Calculated properties

Task: estimate the SevenNet-l3i5 (machine-learned potential) result for Cu2GaTe4Zn (I-4) (under uniaxial strain of -0.5% in the [100] direction).
Answer: strain energy per atom 0.102 meV per atom and σ (uniaxial, tension positive) -0.231 GPa

Q: What does MACE-MPA-0 (machine-learned potential) give for AsBiCdO5 (P-1) (biaxially strained by -1.5% in the (001) plane)?
A: The strain energy per atom is 1.986 meV per atom and the mean biaxial stress (tension positive) is -1.397 GPa.

Q: What does DFT (PBEsol) give for C4HfTaV2 (C2/m) (under uniaxial strain of +3% in the [100] direction)?
A: The strain energy per atom is 13.04 meV per atom and the σ (uniaxial, tension positive) is 14.00 GPa.

Task: estimate the r2SCAN meta-GGA result for a 2D form of GeS3Sn (under an in-plane biaxial strain of +1%).
Answer: strain energy per atom 0.542 meV per atom and average in-plane stress σ2D (+ tensile, − compressive) 0.328 N/m

Q: What does r2SCAN meta-GGA give for Al2O7Ti2 (C2/c) (under uniaxial strain of +2.25% in the [001] direction)?
A: The strain energy per atom is 1.187 meV per atom and the σ (uniaxial, tension positive) is 1.091 GPa.

Task: estimate the CHGNet 0.3.0 (machine-learned potential) result for Pb4S2Se3Sn (R-3m) (biaxially strained by +2% in the (0001) plane).
Answer: strain energy per atom 1.492 meV per atom and mean biaxial stress (tension positive) 0.412 GPa

Q: What does SevenNet-l3i5 (machine-learned potential) give for CsKUBr6 (F-43m) (+1.5% biaxial strain in the (111) plane)?
A: The strain energy per atom is 0.647 meV per atom and the mean biaxial stress (tension positive) is 0.204 GPa.

Task: estimate the MACE-MPA-0 (machine-learned potential) result for AgNiPt2Si4 (Pm) (under biaxial strain of +3% in the (001) plane, other dimensions fixed).
Answer: strain energy per atom 22.08 meV per atom and mean biaxial stress (tension positive) 7.216 GPa

Task: estimate the DFT (PBEsol) result for 4H-Ge (P63/mmc) (+3% uniaxial strain along [0001], other dimensions held).
Answer: strain energy per atom 9.108 meV per atom and σ (uniaxial, tension positive) 4.147 GPa

Task: estimate the rigid-ion Morse (force field) result for ilmenite-type MnGeO3 (R-3) (-1.5% biaxial strain in the (0001) plane, other dimensions held).
Answer: strain energy per atom 7.304 meV per atom and mean biaxial stress (tension positive) -7.648 GPa

Task: estimate the MACE-MPA-0 (machine-learned potential) result for BaIrMgSr (R3m) (biaxially strained by -1.2% in the (0001) plane).
Answer: strain energy per atom 2.660 meV per atom and mean biaxial stress (tension positive) -0.985 GPa

Q: What does PET-OMat-S (machine-learned potential) give for Pd6Se (R-3m) (under uniaxial strain of +2% in the [1-100] direction)?
A: The strain energy per atom is 0.052 meV per atom and the σ (uniaxial, tension positive) is 0.022 GPa.

Task: estimate the DFT (PBEsol) result for ordered Sr0.5Ca0.5Ti2O5 (P1) (biaxially strained by -2% in the (100) plane).
Answer: strain energy per atom 6.536 meV per atom and mean biaxial stress (tension positive) -3.856 GPa

Task: estimate the PET-OMat-S (machine-learned potential) result for La2NiSb (Pnma) (under uniaxial strain of +1% in the [001] direction).
Answer: strain energy per atom 0.348 meV per atom and σ (uniaxial, tension positive) 0.406 GPa

Task: estimate the PET-OMat-S (machine-learned potential) result for Ge2Nb2SiTi3Zr (Amm2) (biaxially strained by +2.4% in the (010) plane).
Answer: strain energy per atom 14.87 meV per atom and mean biaxial stress (tension positive) 5.568 GPa

Q: What does DFT (PBEsol) give for BaBiSe2F (P4/nmm) (+1% uniaxial strain along [110])?
A: The strain energy per atom is 0.690 meV per atom and the σ (uniaxial, tension positive) is 0.842 GPa.

Q: What does r2SCAN meta-GGA give for Na2SiMoN4 (I-4) (+4.5% biaxial strain in the (001) plane)?
A: The strain energy per atom is 18.55 meV per atom and the mean biaxial stress (tension positive) is 4.732 GPa.

Q: What does DFT (PBEsol) give for Nb2O5 (C2/m) (applied [001]–[010] shear of +3%)?
A: The strain energy per atom is 0.917 meV per atom and the shear stress σs is 0.557 GPa.

Task: estimate the r2SCAN meta-GGA result for Cu4Ge4Y3 (Immm) (under uniaxial strain of +1.5% in the [001] direction).
Answer: strain energy per atom 2.341 meV per atom and σ (uniaxial, tension positive) 2.764 GPa

Task: estimate the CHGNet 0.3.0 (machine-learned potential) result for Pt3Si (C2/m) (-0.75% biaxial strain in the (001) plane).
Answer: strain energy per atom 0.645 meV per atom and mean biaxial stress (tension positive) -0.882 GPa

Task: estimate the DFT (PBEsol) result for Ca4Bi4O8IBr3 (Cm) (-0.5% biaxial strain in the (010) plane).
Answer: strain energy per atom 0.429 meV per atom and mean biaxial stress (tension positive) -0.491 GPa

Q: What does SevenNet-0+D3(BJ) (machine-learned potential) give for ε-Bi2O3 (Pccn) (+2% uniaxial strain along [100], other dimensions held)?
A: The strain energy per atom is 0.770 meV per atom and the σ (uniaxial, tension positive) is 0.665 GPa.

Q: What does PET-MAD-S 1.6 (machine-learned potential) give for LaZrN2 (R-3m) (+2.25% biaxial strain in the (0001) plane, other dimensions held)?
A: The strain energy per atom is 16.00 meV per atom and the mean biaxial stress (tension positive) is 7.483 GPa.

Q: What does DFT-LDA give for Pb4SnSTe4 (I4/mmm) (-2.4% uniaxial strain along [001], other dimensions held)?
A: The strain energy per atom is 8.771 meV per atom and the σ (uniaxial, tension positive) is -3.953 GPa.